First-principles data

Q: What does rev-vdW-DF2 give for the reaction N2O* → NO* + N* on Ru(0001) precovered with 2.9 TMM per nm² (1.02 nm² cell, tmm: trimethylenemethane) (remark: not checked against measurements)?
A: The reaction energy relative to isolated adsorbed species, without coadsorbate interactions is -2.04 eV.

Q: What does HSE06 on r2SCAN geometries give for Re on Si's site at the 90° Shockley partial in Si (space group Fd-3m) (Burgers vector 1/6⟨112⟩, line along ⟨110⟩, glide plane (111), core structure: glide set, with the single-period reconstruction, one defect per 15.4 Å of line) (remark: the same calculation in r2SCAN missed its lab check)?
A: The binding energy to the dislocation (positive = attractive) at a Fermi level 0.1 eV above the VBM is 1.32 eV and the binding energy to the dislocation (positive = attractive) at a Fermi level 0.98 eV above the VBM is 1.33 eV.

Q: What does r2SCAN molecular dynamics give for one impact of a neutral 25 eV Ar atom on amorphous SiO2 with 2.1 OSiMe3 and 2.1 OH per nm² (incident along the normal, aimed at a point 0.1 Å from the highest Si atom, on a line that passes 1.55 Å from H 1.8 Å above the top and 1.67 Å from H 1.9 Å above the top, slab at 0 K) (remark: the total energy wasn't well conserved; one trajectory, not a mean; a learned potential made the glass)?
A: The E_kin of the remaining atoms at the final time step (400 fs) is 5.74 eV, the increase in potential energy at the end of the 400 fs run is 10.67 eV and the cumulative energy removed by heat-bath damping at the end of the run (t = 400 fs) is 6.65 eV.

Task: estimate the DFT-r2SCAN result for Ti on Hf's site next to interstitial O in HfO2 (space group Pca21) (charge +2, at a 3-fold site of O, C1 symmetry, atom: the defect's O with the longer distance to its nearest O, with 1 O and 3 Hf as neighbours).
Answer: Einstein wavenumber ν̃_E in the stiffest direction with the remaining atoms held fixed 687 1/cm, Einstein wavenumber along the intermediate principal axis (all other atoms fixed) 462 1/cm and single-atom vibrational frequency in the softest direction with all other atoms frozen 388 1/cm

Q: What does DFT-r2SCAN give for tantalum diffusion by exchange with a vacancy in nickel silicide (Ni3Si) (space group Pm-3m, #221) (Ni-site substitutional–vacancy pair, vacancy also on the Ni site) (remark: not checked against measurements)?
A: The solute–vacancy binding energy (positive = attractive) is 0.32 eV.

Q: What does detailed balance with unit sticking on r2SCAN+rVV10//rev-vdW-DF2 give for CH2NH on the mixed aluminum/ruthenium-terminated RuAl (110) surface (remark: the same calculation in rev-vdW-DF2 missed its lab check on binding energies; the slab's lower magnetic state isn't used)?
A: The log10 k_des(200 °C) in s⁻¹ is -5.2, the log10 k_des(300 °C) in s⁻¹ is -1.2 and the log10 k_des(400 °C) in s⁻¹ is 1.5.

Task: estimate the HSE06 on r2SCAN geometries result for an O atom (bonded to 1 In and 2 Ga; 2.57 Å from the defect) at interstitial H (charge +1; as a hydroxyl; nearest metals Ga at 2.4 Å, In at 2.8 Å, Ga at 2.8 Å, Ga at 3.0 Å and In at 3.1 Å) in a-In–Ga–Zn–O with cation ratio In:Ga:Zn = 1:4:1 (remark: such values missed their lab check; a learned potential made the glass).
Answer: ¹⁷O NMR quadrupolar coupling parameter C_Q 5.84 MHz

Task: estimate the LAK on r2SCAN geometries result for a Ga atom (bonded to 4 O; 2.51 Å from the defect) at an O vacancy (charge +2; the missing O was bonded to 3 In and 1 Ga; nearest metals In at 2.4 Å, In at 2.4 Å, Ga at 2.5 Å, In at 2.6 Å and Ga at 3.1 Å) in amorphous In-Ga oxide (In:Ga = 1:1) (remark: such values missed their lab check; a learned potential made the glass; includes a lasting rearrangement of the glass).
Answer: ⁷¹Ga quadrupole coupling constant (C_Q) -13.4 MHz

Q: What does rev-vdW-DF2 give for an ordered monolayer of the sulfonic acid C12H26O3S (R-SO3H → RSO3* + H*, R = dodecyl, H* on a surface anion) on pristine AlN(10-10) (2.59 molecules/nm², 2 per cell) (remark: this kind of calculation missed its lab check; such tilts were far too large)?
A: The average tilt of the tails away from the perpendicular to the surface is 61 degrees.

Task: estimate the DFT-r2SCAN result for the V_Al-Te_As associate in aluminum arsenide (AlAs) (charge -2, atom: As with 3 Al at 2.40 to 2.41 Å, 2.3 Å from the defect).
Answer: net Bader charge on As in the ground state -1.81 e and shift in the QTAIM atomic charge of As from its value in the defect-free crystal 0.18 e

Task: estimate the ωB97M-V//ωB97X-D3(BJ) (ωB97X-V for some structures) result for the reactant complex of the gas-phase ligand exchange MoO2(acac)2 + Al(CH3)2Cl → MoO2(acac)Cl + Al(acac)(CH3)2 (singlet; acac: acetylacetonate) (remark: not checked against measurements).
Answer: enthalpy minus the summed enthalpies of the isolated reactants, all at 298 K -128.8 kJ/mol

Q: What does r2SCAN-D4//ωB97X-D3(BJ) give for gaseous SeCl(NEt2) (name: chloro(diethylamido)selenium) (remark: not checked against measurements; an electronic state is unsure)?
A: The VDE (anion optimizes to a loose complex of fragments) is 3.72 eV.

Q: What does HISS give for interstitial H in amorphous In-Si oxide (In:Si = 14:1) (remark: a learned potential made the glass; not checked against measurements; leaves out levels buried in the valence band; some of its traps are shallow in r2SCAN, and may ionise in a larger cell)?
A: The site-to-site scatter (1σ) of the occupied KS defect level, charge state -1, hydroxyl and two trapped electrons is 0.48 eV.

Task: estimate the DFT-r2SCAN result for an O atom (neighbours Ga at 1.82 Å (which has 4 O), Ga at 1.89 Å (5 O), Zn at 1.97 Å (5 O)) in a-In–Ga–Zn–O with cation ratio In:Ga:Zn = 1:3:2 (melt-quench model no. 6, without defects) (remark: not checked against measurements; a learned potential made the glass).
Answer: ΔEB(O 1s, initial state) with respect to the pristine-film O average -0.05 eV

Task: estimate the HISS result for N_O near the a-SiO2/a-InGaZnO4 interface (3.0 Å from interface 1 in a-InGaZnO4, coordinated by 1 Ga, 1 In and 2 Zn) (remark: one site in one model; a metastable level in HSE06; the glass itself may hold the carrier; includes a wider rearrangement of the stack; not converged with the cell's size; its depth differs with its charge; the same calculation in HSE06 missed its lab check).
Answer: +1/0 trap level above the valence band edge of amorphous InGaZnO4 3.03 eV

Task: estimate the HSE06+D3(BJ)//r2SCAN+rVV10 result for the Pd_2 cluster on a 1T-HfS2 monolayer (lowest-energy structure found, unreacted with the surface) (remark: the same calculation in r2SCAN+rVV10 missed its lab check; rests on an intact structure that is metastable against reacting with the surface).
Answer: energy gain per atom on clustering of isolated adatoms (positive if clustering is favorable) -0.29 eV, E_detach (one atom to an isolated adatom) -0.58 eV and average binding energy per atom of the supported cluster, free-atom reference (positive = bound) 2.98 eV

Task: estimate the HSE06-D3(BJ)//r2SCAN+rVV10 result for the etch step (*Si)3CH + HF(g) → (*Si)3CF + H2(g) (HF replacing H) on (000-1) face of 4H-SiC with one hydrogen atom bonded to every surface carbon atom (cell area 0.98 nm²) (remark: not checked against measurements; on the hexagonally stacked one of this polytype's two terraces).
Answer: binding energy of the reactant to the surface (negative if bound) -0.19 eV, reaction energy ΔEr (free reactants → free products) 1.56 eV, reaction energy ΔEr (free reactants to adsorbed products, desorption excluded) 1.48 eV and desorption energy of the gas-phase product 0.08 eV

Task: estimate the RPBE on r2SCAN geometries result for interstitially incorporated Na in amorphous Zr41Si11N48 (geometry-optimized from the largest cavities, site average) (remark: not checked against measurements; a learned potential made the glass).
Answer: heat of solution relative to bulk Na 0.54 eV

Task: estimate the r2SCAN+rVV10 result for isolated Co(ads) on biaxially strained Ta(110) (ε = −3%, compressive) (remark: not checked against measurements; functionals disagree on its spin).
Answer: lowest hopping diffusion barrier 0.454 eV

Task: estimate the ωB97M-V/SMD//B3LYP-D4 result for neutral hydrolysis in water of the Ge–O bond in the Ge silicate cluster model GeF3–OSi(OH)3 (pure water, 3 explicit water molecules added, via the associative pathway) (remark: this method missed its lab check).
Answer: gas-phase electronic contribution to the activation free energy at 25 °C 36.1 kJ/mol, continuum solvation contribution to ΔG‡ at 25 °C 15.4 kJ/mol, zero-point vibrational energy (ZPVE) contribution to the Gibbs energy of activation at 25 °C -3.1 kJ/mol, thermal enthalpy term ΔH‡_therm of the Gibbs energy of activation at 25 °C -3.3 kJ/mol and −TΔS‡ at 25 °C 5.6 kJ/mol

Task: estimate the LC-ωPBE-D3(BJ)/SMD//B3LYP-D4 result for the OH⁻-driven aqueous cleavage of the Si-N bond in the Si-rich SiN_x model cluster Si(SiH3)2(NH2)-NHSiH3 (3 additional explicit water molecules, 1 M etchant, associative mechanism) (remark: this method missed its lab check).
Answer: ΔG of the reactant complex vs. separated reactants (25 °C) 29.3 kJ/mol, Gibbs energy of activation Δ‡G for TS1 measured from the isolated reactants (formation of the Si-O bond, 25 °C) 49.1 kJ/mol, free energy of intermediate 1 (adduct) at 25 °C with respect to the separated reactants 27.9 kJ/mol, Gibbs free energy of the second transition state (H transfer) relative to the separated reactants at 25 °C 48.8 kJ/mol, ΔG of the second intermediate vs. separated reactants (adduct, 25 °C) 21.6 kJ/mol and ΔG‡ for Si-O bond formation via TS3 measured from the separated reactants at 25 °C 66.1 kJ/mol

Task: estimate the HSE06 on r2SCAN geometries result for GaP (F-43m) at 6.25% Mg occupancy of the Ga site (1.5×10²¹ Mg atoms per cm³) (periodic neutral impurities, r2SCAN lattice of the undoped host, spin-orbit coupling neglected) (remark: not checked against measurements).
Answer: conduction valley offset ΔEL from the band edge (undoped host) 0.238 eV, doping-induced shift of the L valley relative to the conduction band edge -0.010 eV, energy of the zone-centre electron valley measured from the conduction-band edge, without doping 0.505 eV and conduction valley shift (EΓ − Ec)_doped − (EΓ − Ec)_undoped 0.043 eV

Task: estimate the transition-state theory on rev-vdW-DF2//r2SCAN+rVV10 result for the etch step (*NH)(*O)SiF2 + HF(g) → (*NH)SiF3 + *OH (HF breaking the Si-O back bond; once the site has reacted with 1 HF) on amorphous Si2N2O with NH2, OH and NH surface densities of 1.7, 3.4 and 3.4 nm⁻², respectively (at the Si whose 1.62 Å bond ruptures, initially bound to F at 1.58 and 1.60 Å, O at 1.62 Å and N at 1.68 Å, lateral cell area 1.18 nm²) (remark: r2SCAN+rVV10 missed its lab check on barriers; a higher saddle may lie on the way; its edge-sharing tetrahedra may be unusually reactive; one patch of a glass that a learned potential made; one site of one small amorphous model; the surface is metastable, as it has a lower form).
Answer: log10 reaction rate (s⁻¹ per free site, from gas, 1 Torr, 250 °C) -6.0, log10 reaction rate (s⁻¹ per free site, from gas, 1 Torr, 600 °C) -2.8, log10(k/s⁻¹) for barrier crossing from the adsorbed state at 25 °C -18.0, log10(k/s⁻¹) for barrier crossing from the adsorbed state at 250 °C -5.0 and log10(k/s⁻¹) for barrier crossing from the adsorbed state at 600 °C 1.9

Task: estimate the HSE06-D3(BJ)//r2SCAN+rVV10 result for the ligand transfer O* + CCl4 → O-CCl3* + Cl*, which hands Cl to a top W atom (originally bonded to 5 O) on clean (001)-oriented slab of monoclinic WO3 (1.08 nm² supercell) (remark: not checked against measurements; the saddle may be that of another motion).
Answer: Ea from the adsorbed state 1.58 eV, transition state energy with respect to the separated reactants 0.98 eV, reverse activation barrier, Ea,rev 1.56 eV and maximum energy climb along the reaction path, from any state to a later one 1.58 eV

Q: What does one-shot HSE06 on r2SCAN+rVV10 orbitals and geometries give for a free-standing fluorite (Fm-3m) CeO2(100) slab with 6 cation layers (1 HCl adsorbed on each surface per 29 Å² cell) (remark: not checked against measurements; sensitive to the arrangement of H; the k-mesh can miss a band edge)?
A: The ionisation energy I (mean of top and bottom faces) is 8.40 eV.

Task: estimate the transition-state theory with Eckart tunneling on PBE0-D3(BJ)//ωB97X-D3(BJ) result for the gas-phase reaction Pt(CH3)2(cod) + Si2Cl6 → Pt(SiCl3)(CH3)(cod) + SiCl3CH3 (cod: 1,5-cyclooctadiene) (remark: not checked against measurements; part of the path wasn't followed, so the barrier may be higher).
Answer: base-10 logarithm of the limiting high-pressure rate constant k∞ in cm³ molecule⁻¹ s⁻¹ at 100 °C -34.1, base-10 logarithm of the limiting high-pressure rate constant k∞ in cm³ molecule⁻¹ s⁻¹ at 200 °C -30.4, base-10 logarithm of the limiting high-pressure rate constant k∞ in cm³ molecule⁻¹ s⁻¹ at 300 °C -28.0 and base-10 logarithm of the limiting high-pressure rate constant k∞ in cm³ molecule⁻¹ s⁻¹ at 400 °C -26.3

Q: What does rev-vdW-DF2 give for SiI2 on a tetragonal MoSi2(110) surface terminated by both Mo and Si atoms (remark: some starts fell apart, so it may be short-lived)?
A: The ΔE_ZPE upon adsorption is 0.02 eV, the adsorbate net charge from Bader charge analysis is -0.36 e, the ΔΦ_ads at an area of 1.25 nm² per adsorbate is 0.19 eV and the highest harmonic wavenumber of the adsorbate is 297 1/cm.

Q: What does HSE06 on r2SCAN geometries give for a Zn atom (neighbours O at 1.94, 1.95, 1.96 and 2.07 Å; nearest metal Ga at 2.63 Å; 4.95 Å from the defect) at an O vacancy holding one H (charge 0; as H on metal; the missing O was bonded to 2 In and 1 Ga; nearest metals Ga at 2.0 Å, In at 2.3 Å, In at 2.9 Å, Ga at 3.0 Å and In at 3.5 Å) in amorphous InGaZnO4 of low density (5.24 g/cm³) (remark: a learned potential made the glass; it may ionize in a larger cell; this form is never the stable one in HSE06)?
A: The integrated s spin density within the atom's PAW sphere is 0.007 electrons, the p-orbital spin population in the atom's PAW sphere is 0.005 electrons and the atomic d spin population ρd within the PAW radius is 0.009 electrons.

Q: What does DFT-HSE06 give for the V_O-Hf_Al associate in α-Al2O3 (space group R-3c, #167) (ground-state structure at each charge state q) (remark: the spin is unsure; the supercell may bias an open shell's anisotropy; not checked against measurements)?
A: The hydrostatic strain-induced shift in formation energy for charge state q = -1 at ΔV/V = -1.5%, with EF at the valence band maximum is 239 meV, the hydrostatic strain-induced shift in formation energy for charge state q = -1 at ΔV/V = +1.5%, with EF at the valence band maximum is -239 meV, the E_form(ε_biax = -2%) − E_form(ε_biax = 0), (001) plane, q = -1, EF = EV is 456 meV, the E_form(ε_biax = +2%) − E_form(ε_biax = 0), (001) plane, q = -1, EF = EV is -689 meV, the ΔE_form (-1% strain, uniaxial stress ∥ [100], q = -1, EF at VBM, most stable orientation) is 28 meV and the ΔE_form (+1% strain, uniaxial stress ∥ [100], q = -1, EF at VBM, most stable orientation) is -163 meV.

Q: What does DFT-r2SCAN give for o-ZrO2 (Pca2₁, polar) ((101)-oriented layer strained biaxially by +3%, whole-crystal polarization flip in which oxygen goes through the planes of metal atoms, by way of Pbcm) (remark: the same calculation in r2SCAN+rVV10 missed its lab check; real films switch at far lower fields)?
A: The intrinsic Ec from the steepest slope of the path (forward) is 17.1 MV/cm and the backward-switching intrinsic Ec, from the steepest gradient of the energy–polarization path is 17.1 MV/cm.

Task: estimate the DFT-PBEsol result for F at the coincidence interface of Cu(111) with Ti-terminated TiN(111) (one solute atom per 0.66 nm², matched at 4:3 surface cells, rotated by 30°, TiN strained by -2.4% and -2.4%) (remark: the same calculation in r2SCAN missed its lab check; an idealized interface, with no sites tried inside the TiN; the conductor would break within itself first).
Answer: Rice-Wang strengthening energy per solute atom (positive = strengthening, negative = embrittling), solute remaining on the Cu surface -0.89 eV

Task: estimate the DFT-r2SCAN result for Pd at the Ru(0001)/TiN(111) coincidence interface with Ti-terminated TiN (ground-state solute site, one solute per 1.01 nm² of interface, lattice-matched at 16:13 surface cells with a 13.9° twist, TiN strained by 0.3% and 0.3%) (remark: an idealized interface, with no sites tried inside the TiN).
Answer: distance from the Pd solute to the nearest Ru atom 2.67 Å, distance from the Pd solute to the nearest Ti atom 2.75 Å, distance from the Pd solute to the nearest N atom 3.31 Å, Bader charge of solute Pd -0.67 e, Hirshfeld-projected local moment on the Pd impurity atom 0.00 μ_B and Pd solute Voronoi volume 14.4 Å^3